Q: What does transition-state theory on rev-vdW-DF2//r2SCAN+rVV10 (no better than guessing on published processes) give for the initial uptake of MoCl5 after the inhibitor butylphosphonic acid (100 Pa; a layer with a one-molecule gap in each cell wherever it stays) on H/Si(100)-(2×1) (1 H per dimer atom) vs a-SiO2 (OH density 4.1 nm⁻²) (under 10 Pa of precursor) (remark: this method missed its lab check on sticking probabilities; first steps on ideal surfaces, not a film's selectivity; one patch of a glass that a learned potential made; the slab has a lower form; this approach missed its lab check on selectivity)?
A: The log10 of the uptake rate on H-terminated Si over that on SiO2 (250 °C) is -4.0, the log10 of the uptake rate on H-terminated Si over that on SiO2 (400 °C) is -3.7 and the log10 of the uptake rate on H-terminated Si over that on SiO2 (550 °C) is -3.5.

Task: estimate the optB88-vdW//rev-vdW-DF2 result for 4 IrCl(CO)3 (g) + 14 SiH3Cl (g) → Ir4Si5 (s) + 9 SiCl2 (g) + 12 CO (g) + 21 H2 (g) (remark: this method missed its lab check, putting depositions too far uphill).
Answer: electronic reaction energy 10.44 eV, reaction free energy with each gas at 1 bar (200 °C) -5.49 eV, reaction free energy with each gas at 1 bar (300 °C) -8.44 eV and reaction free energy with each gas at 1 bar (400 °C) -11.40 eV

Task: estimate the PBE0-D3(BJ)//ωB97X-D3(BJ) result for the gas-phase ion-pair formation e⁻ + InMe3(NCMe) → InMe2(NCMe)⁺ + CH3⁻ + e⁻ (NCMe: acetonitrile) (remark: not checked against measurements).
Answer: thermochemical threshold energy at 0 K 7.53 eV

Task: estimate the a collision-limit estimate on r2SCAN-D4//PBE0-D3(BJ) result for the gas-phase reaction [Ca(OiPr)2]2 → 2 Ca(OiPr)2 (remark: not checked against measurements).
Answer: log10 of an upper bound on the high-pressure rate constant in s⁻¹ (200 °C) -5.9, log10 of an upper bound on the high-pressure rate constant in s⁻¹ (300 °C) -1.0 and log10 of an upper bound on the high-pressure rate constant in s⁻¹ (400 °C) 2.5

Task: estimate the ωB97M-V//ωB97X-D3(BJ) result for gaseous (SiF3)2O (name: hexafluorodisiloxane).
Answer: O 2p share of the orbital emptied by vertical ionization 65 %, F 2p share of the orbital emptied by vertical ionization 33 % and root-mean-square radius of the orbital emptied by vertical ionization 1.7 Å

Q: What does ωB97M-V//ωB97X-D3(BJ) give for the gas-phase dissociative electron attachment e⁻ + SbMe2(iPr) → SbMe2 + iPr⁻ (remark: not checked against measurements)?
A: The thermochemical threshold energy at 0 K is 2.52 eV.

Task: estimate the HSE06-D3//r2SCAN+rVV10 result for amorphous Al2O3 bearing 7.2 OH per nm², with adsorbed WF6 (adsorbed as the whole molecule, 0.90 per square nanometre) (remark: not checked against measurements; one small patch, and a learned potential made the glass; the surface is metastable, as it has a lower form; a bond of the surface opens).
Answer: adsorption energy (negative if bound) -1.36 eV

Task: estimate the ωB97M-V//ωB97X-D3(BJ) result for the gas-phase dissociation CrO2(OH)⁺ → CrO(OH) + O⁺ (remark: not checked against measurements; the double hybrid and the other functionals disagree; unsure, as CCSD(T) disagrees).
Answer: dissociation energy at 0 K 7.72 eV

Q: What does PBE0-D3(BJ) give for the gas-phase reaction GaH2(NMe2) → GaH3 + MeN=CH2 (remark: not checked against measurements)?
A: The activation enthalpy at 298 K (one step) is 158.4 kJ/mol and the activation entropy at 298 K and 1 bar (one step) is 4 J/(mol K).

Q: What does ωB97M-V/SMD//B3LYP-D4 with no outer waters give for aqueous [RuF6(H2O)] (pentagonal bipyramidal, triplet)?
A: The intrinsic atomic orbital charge on Ru is 2.26 e, the mean intrinsic atomic orbital charge per F ligand is -0.44 e, the intrinsic atomic orbital charge on the water ligand is 0.35 e, the intrinsic atomic orbital charge on the most positive H is 0.470 e and the spin population on Ru is 1.51.

Q: What does DFT (PBEsol) give for a single Ru adatom on bare rutile TiO2(110) (prior to any reaction with the substrate) (remark: the same calculation in r2SCAN+rVV10 missed its lab check; depends on the slab's thickness)?
A: The binding energy against the free atom (positive if bound) is 3.31 eV.

Task: estimate the harmonic transition-state theory on optB88-vdW//rev-vdW-DF2 result for the reaction Ru(Cp)* → Ru(cyclo[CCHCHCHCH])* + H* on Ru(0001) precovered with 3.9 O per nm² (lateral cell area: 1.02 nm²) (remark: the same calculation in rev-vdW-DF2 missed its lab check on clean surfaces' barriers).
Answer: log10 of the forward rate constant in s⁻¹ (200 °C) 1.9, log10 of the forward rate constant in s⁻¹ (300 °C) 3.6, log10 of the forward rate constant in s⁻¹ (400 °C) 4.9 and log10 of the backward rate constant in s⁻¹ (300 °C, per site at unit coverages) 10.0